Computed values

PET-OMat-S (machine-learned potential) run on MoRh9 in P-6m2 finished: heat of formation = -0.02 eV per atom
PET-MAD-S 1.6 (machine-learned potential) run on Mg6S3Se2Te in P3m1 finished: heat of formation = -1.48 eV per atom
r²SCAN run on PtNiGeSi in Pm (remark: doubtful: it includes the strain energy of another functional's geometry) finished: heat of formation = -0.47 eV per atom
PBE run on LuScO3 (lutetium scandium oxide) in C2/m finished: heat of formation = -3.54 eV per atom
PET-MAD-S 1.6 (machine-learned potential) run on GeBi2Se2Te2, 2D slab (remark: doubtful: it includes the strain energy of another functional's geometry) finished: heat of formation = -0.23 eV per atom
SCAN run on CrP2 in P6/mmm (remark: not the ground state; doubtful: it includes the strain energy of another functional's geometry) finished: heat of formation = 0.59 eV per atom
PBE+D3(BJ) run on W3NbSe2Te6 in Pm finished: heat of formation = -0.27 eV per atom
PBE+U run on AgMnSnO4 in Pmc21 finished: heat of formation = -1.61 eV per atom
PBE+D3(BJ) run on 6H-carborundum in P63mc, initially P63mc (remark: doubtful: it includes the strain energy of another functional's geometry) finished: heat of formation = -0.32 eV per atom; vs experiment: formation enthalpy -65.2 kJ/mol (6H, 298 K)
MACE-MPA-0 (machine-learned potential) run on SiO2 (silicon(IV) oxide) in Cmce finished: heat of formation = -2.97 eV per atom; vs experiment: SiO2 (α-quartz, P3121): formation enthalpy -3.137 eV/atom (298 K)
PBEsol run on WC-type NbN in P-6m2 (remark: doubtful: it includes the strain energy of another functional's geometry) finished: heat of formation = -1.36 eV per atom; vs experiment: NbN (hexagonal): formation enthalpy -56.8 kcal/mol
PBEsol run on SnSiO4 in P63 (remark: doubtful: it includes the strain energy of another functional's geometry) finished: heat of formation = -2.03 eV per atom
PET-OMat-S (machine-learned potential) run on Re4S3Se2Te3 in P3m1 (remark: doubtful: it includes the strain energy of another functional's geometry) finished: heat of formation = -0.01 eV per atom
SevenNet-l3i5 (machine-learned potential) run on TiRuPtAl in P4mm finished: heat of formation = -0.93 eV per atom
PBEsol run on ZrSiO4 (zirconium(IV) silicate) in P-4m2 (remark: doubtful: it includes the strain energy of another functional's geometry) finished: heat of formation = -2.68 eV per atom; vs experiment: ZrSiO4 (phase not stated): formation enthalpy -2034.7 kJ/mol (298 K)
r²SCAN run on TaTe2 in Pnma (remark: doubtful: it includes the strain energy of another functional's geometry) finished: heat of formation = -0.39 eV per atom
PET-OMat-S (machine-learned potential) run on NiRu2 in Immm finished: heat of formation = 0.08 eV per atom
SevenNet-l3i5 (machine-learned potential) run on BaGa2Al2 in C2/m finished: heat of formation = -0.38 eV per atom
RPBE run on Y2Mn2AlSb in Amm2 (remark: doubtful: it includes the strain energy of another functional's geometry) finished: heat of formation = -0.31 eV per atom
AM05 run on MoSi2-type Au2Al in I4/mmm finished: heat of formation = -0.35 eV per atom; vs experiment: Au2Al (γ): formation enthalpy -104.7 kJ/mol
LAK run on InAlAsSb in R3m finished: heat of formation = -0.38 eV per atom
PBE run on Ca2BiTaO6 in Pmm2 (remark: doubtful: it includes the strain energy of another functional's geometry) finished: heat of formation = -2.40 eV per atom
PBEsol run on PbMnTi2O6 in P4/mmm finished: heat of formation = -2.21 eV per atom
SCAN run on LaYSc2O6 in R32 (remark: doubtful: it includes the strain energy of another functional's geometry) finished: heat of formation = -3.88 eV per atom